Computed values

[r2SCAN meta-GGA] intermetallic SrAg3Al3 in P2_1/m: electrons per atom (filled shells, Ag 4d) = 9.8, band centre from the Fermi level (filled shells, Ag 4d) = -5.33 eV, electrons per atom (filled shells, Al 3p) = 2.4, band centre from the Fermi level (filled shells, Al 3p) = -3.51 eV
[r2SCAN+rVV10] Li2CeAcSe4 (lithium cerium actinium selenide) in P2/m: electrons per atom (filled shells, Ce 5d) = 1.7, electrons per atom (filled shells, Ce 4f) = 1.2, band centre from the valence band top (filled shells, Ce 4f) = -0.24 eV, electrons per atom (filled shells, Ac 6d) = 1.9, electrons per atom (filled shells, Ac 5f) = 0.4, band centre from the valence band top (filled shells, Ac 5f) = -2.44 eV
[r2SCAN meta-GGA] intermetallic CaCuZnGa2 in I-4m2: electrons per atom (filled shells, Ga 4p) = 3.0, band centre from the Fermi level (filled shells, Ga 4p) = -2.57 eV
[r2SCAN meta-GGA] intermetallic La2MgAu3Ga4 in P-4m2: electrons per atom (filled shells, Ga 4s) = 1.3, band centre from the Fermi level (filled shells, Ga 4s) = -6.39 eV, electrons per atom (filled shells, Ga 4p) = 2.5, band centre from the Fermi level (filled shells, Ga 4p) = -2.63 eV
[r2SCAN meta-GGA] intermetallic URhGa5 in P4/mmm: electrons per atom (filled shells, U 6d) = 3.2, band centre from the Fermi level (filled shells, U 6d) = -3.33 eV, electrons per atom (filled shells, U 5f) = 2.9, band centre from the Fermi level (filled shells, U 5f) = -0.86 eV, electrons per atom (filled shells, Rh 4d) = 8.3, band centre from the Fermi level (filled shells, Rh 4d) = -3.14 eV
[r2SCAN meta-GGA] Sr7Sn3O2 (strontium tin oxide) in Cmmm: electrons per atom (filled shells, Sn 5s) = 1.7, band centre from the Fermi level (filled shells, Sn 5s) = -6.72 eV, electrons per atom (filled shells, Sn 5p) = 4.1, band centre from the Fermi level (filled shells, Sn 5p) = -1.30 eV, electrons per atom (filled shells, O 2p) = 5.4, band centre from the Fermi level (filled shells, O 2p) = -4.14 eV
[r2SCAN meta-GGA] intermetallic BaPd4Ga4 in I4/m: electrons per atom (filled shells, Ga 4p) = 2.2, band centre from the Fermi level (filled shells, Ga 4p) = -3.11 eV
[r2SCAN+rVV10] Cs10Te4Se in I4/m: electrons per atom (filled shells, Cs 5p) = 6.0, band centre from the valence band top (filled shells, Cs 5p) = -8.53 eV, electrons per atom (filled shells, Te 5s) = 1.9, band centre from the valence band top (filled shells, Te 5s) = -8.80 eV, electrons per atom (filled shells, Te 5p) = 5.4, band centre from the valence band top (filled shells, Te 5p) = -0.29 eV
[r2SCAN meta-GGA] U2PtC2 in I4/mmm: electrons per atom (filled shells, U 6d) = 2.6, electrons per atom (filled shells, U 5f) = 2.7, band centre from the Fermi level (filled shells, U 5f) = -1.15 eV, electrons per atom (filled shells, Pt 5d) = 8.6, band centre from the Fermi level (filled shells, Pt 5d) = -4.14 eV, electrons per atom (filled shells, C 2p) = 3.0
[r2SCAN+rVV10] Ba5Sb2O2 in C2/m: electrons per atom (filled shells, O 2p) = 5.3, band centre from the valence band top (filled shells, O 2p) = -2.58 eV
[r2SCAN+rVV10] BaIrSb (barium iridium antimonide) in P2_13: electrons per atom (filled shells, Ba 5p) = 6.0, band centre from the Fermi level (filled shells, Ba 5p) = -13.64 eV, electrons per atom (filled shells, Ir 5d) = 8.5, band centre from the Fermi level (filled shells, Ir 5d) = -2.21 eV, electrons per atom (filled shells, Sb 5s) = 1.7, band centre from the Fermi level (filled shells, Sb 5s) = -9.90 eV
[r2SCAN+rVV10] Sc2Br2Cl in C2/m: electrons per atom (filled shells, Sc 3d) = 1.7, band centre from the valence band top (filled shells, Sc 3d) = -2.05 eV, electrons per atom (filled shells, Br 4p) = 5.4, band centre from the valence band top (filled shells, Br 4p) = -4.55 eV, electrons per atom (filled shells, Cl 3p) = 5.4, band centre from the valence band top (filled shells, Cl 3p) = -5.80 eV